ZrSiC2 [R3m], +1.5% uniaxial strain along [0001] | DFT (LDA) | volume 12.9 Å³ per atom
SrMg2Pb [P4/mmm] | DFT-PBEsol | volume 29.6 Å³ per atom